Calculated properties

LDA on r2SCAN geometries run on ZnTe [F4̄3m], 1/2[11̄0](111) slip, cut through the narrowly spaced double layer, i.e. the glide set (remark: not checked against measurements) finished: unstable stacking fault energy γ_usf with in-plane relaxation also allowed = 720 mJ/m²
r2SCAN-D4//ωB97X-D3(BJ) run on gas-phase ion-pair formation e⁻ + Si(NH2)(NMe2)2 → Si(NMe2)2⁺ + NH2⁻ + e⁻ (remark: not checked against measurements) finished: 0 K thermochemical limit for the reaction = 9.29 eV
ωB97M-V//r2SCAN+rVV10 run on C2H6 adsorbed on dried amorphous SiO2, with strained, exposed Si and 1.4 free OH per nm², coverage 0.69 per nm², intact (remark: the same calculation in r2SCAN+rVV10 missed its lab check; one small patch, and a learned potential made the glass; the surface is metastable, as it has a lower form) finished: binding energy to the surface (negative if bound) = -0.37 eV
DFT-HSE06 run on Pca21-phase ZrO₂ with lanthanum on 6.25% of its cation sites, 1.56% of its O sites vacant to compensate and a further 3.12% vacant without compensation, 0 GPa, Zr₃₀La₂O₆₁ quasirandom supercell, single configuration, single domain, 1-axis on the long axis, 3-axis on the polarization vector as defined from cubic fluorite (remark: not checked against measurements) finished: piezoelectric charge constant d33 = -2.5 pm/V, piezoelectric charge constant d31 = -3.7 pm/V, piezoelectric charge constant d32 = -2.7 pm/V, piezoelectric charge constant d15 = -4.1 pm/V, piezoelectric charge constant d24 = 6.3 pm/V, clamped-film piezoelectric coefficient d33,f along c = -4.47 pm/V
DFT-r2SCAN run on V_O–H complex near the a-SiO₂/a-InGaZnO₄ interface, model 2, z = 0.4 Å into amorphous SiO₂, with z = 0 at interface 1 (remark: one site in one model; one charge is only metastable; the same calculation in HSE06 missed its lab check) finished: ε(0/-1) − E_VBM, a-InGaZnO₄ = 1.65 eV
LC-ωPBE-D3(BJ)/SMD//B3LYP-D4 run on the aqueous cleavage of the Zn-O bond of Zn(OH)(H2O)2-OZn(OH)(H2O)2 (a cluster model of an oxide of In, Ga, Zn or Sn, such as IGZO or ITO) by OH⁻, 3 further explicit waters, etchant at 1 mol/L, hydrolysis (remark: this method missed its lab check; includes the metal's uptake of water; the metal may hold too few waters; forms with a further bridge, which can be much lower, were left out) finished: ΔG(separated reactants → reactant complex) at 25 °C = -27.8 kJ mol⁻¹, Gibbs energy of the transition state relative to the separated reactants (Zn-O forms and Zn-O breaks, 25 °C) = 17.5 kJ/mol, product-complex free energy at 25 °C, referenced to the free reactants = -17.5 kJ mol⁻¹
optB88-vdW//rev-vdW-DF2 run on the reaction SiI(CH3)3* → SiI(CH3)2* + CH3* on Mo(110) (remark: the same calculation in rev-vdW-DF2 missed its lab check; the path may rise further; only an estimate, as no saddle converged; further bonds break past the saddle; the top lies below the separated reactants or products) finished: activation energy (E_a) relative to the adsorbed reactant state = 0.40 eV, E_TS − E(gas-phase reactant) = -0.77 eV
RPBE//rev-vdW-DF2 run on Ru(C2H5)Cp(CO)2 adsorbed on Ru(0001) precovered with 10.1 O per nm², surface cell area 1.59 nm² (remark: the same calculation in rev-vdW-DF2 missed its lab check on clean surfaces) finished: ΔE_ads (negative for stable adsorption) = 1.71 eV, adsorption energy relative to that on the clean surface (positive = destabilized) = 2.05 eV
DFT-HSE06 run on ZnInGaO4 [R3m], Pt on Zn's site (remark: spin-orbit coupling matters here, and is left out; less sure for a partly filled d or f shell; the host's gap may be too narrow) finished: transition level ε(2+/+) measured from the VBM = 1.22 eV, transition level ε(2+/+) measured down from the CBM = 1.81 eV, transition level ε(+/0) measured from the VBM = 2.13 eV, transition level ε(+/0) measured down from the CBM = 0.91 eV
DD-PBE0 on HSE06 geometries run on 4H-SiC [P6₃mc], carbon–silicon divacancy, 4H polytype, charge -1, spin 1/2, on the quasi-cubic site of C and the quasi-cubic site of Si, about Cs symmetry, nucleus: Si with 4 C at 1.84 to 1.90 Å, 1.84 Å from the atom with the most spin (remark: the isotropic part lacks core polarization) finished: ²⁹Si isotropic hyperfine coupling constant = 25.6 MHz, anisotropic ²⁹Si hyperfine constant b (A∥ = a + 2b) = 0.68 MHz
ωB97M-V//ωB97X-D3(BJ) run on gas-phase dissociative ionization e⁻ + TiCl3(OPh) → TiCl3⁺ + OPh + 2 e⁻ (remark: not checked against measurements) finished: 0 K thermochemical limit for the reaction = 12.21 eV
r2SCAN ΔSCF on HSE06 geometries run on HfO2 on Ge(001), O atom (bonded to 3 Hf at 2.16 to 2.23 Å; 1.5 Å into the amorphous HfO2 from the interface) in a stack (remark: atoms' shifts narrowly missed their lab check; one small model of the interface) finished: O 1s XPS peak shift towards higher binding energy from the average position inside the amorphous HfO₂ = -0.79 eV
PBE0-D4//rev-vdW-DF2 run on solid Zn(C5H14N2)Cl2 (C5H14N2 has SMILES CN(C)CCCN), molecular crystal, space group P21/c, 8 formula units per primitive cell (remark: the same calculation in rev-vdW-DF2 missed its lab check on differences between like compounds) finished: static sublimation energy without vibrational contributions = 142.1 kJ mol⁻¹, sublimation enthalpy at 298 K from the static energy with a −2RT correction = 137.1 kJ mol⁻¹, D4 dispersion correction to the static sublimation energy = 78.3 kJ mol⁻¹
PBE0-D3(BJ) run on gaseous Mg(NMe2)2 finished: distance from the central Mg to the ligand N atom = 1.894 Å, q_IAO of the central Mg = 1.62 e, QTAIM charge on the central Mg = 1.68 e
r2SCAN-D4//rev-vdW-DF2 run on solid Hf(C16H20)(BH4)2 (C16H20 has SMILES CC(C)(c1ccc[cH-]1)C(C)(C)c1ccc[cH-]1), molecular crystal, sp. gr. P1̄, Z(primitive) = 2, assumed isotypic with the Zr analogue (remark: the same calculation in rev-vdW-DF2 missed its lab check on differences between like compounds) finished: static sublimation energy without vibrational contributions = 113.4 kJ mol⁻¹, sublimation enthalpy at 298 K from the static energy with a −2RT correction = 108.5 kJ mol⁻¹, D4 dispersion correction to the static sublimation energy = 65.8 kJ mol⁻¹
r2SCAN+rVV10 run on Si₀.₅Ge₀.₅(100)-2×1 capped with one F per dimer atom, etch step (*Ge)2(*GeF)SiF + HF(g) → (*Ge)2SiF2 + *GeHF (HF breaking the Si-Ge dimer bond), site with one Si atom initially bonded to one F (1.59 Å) and three Ge (2.38, 2.39, 2.46 Å), 1.22 nm² surface cell (remark: one random arrangement of the alloy) finished: d(Si–F) of the new bond in the product = 1.59 Å, d(Ge–H) of the new bond in the product = 1.52 Å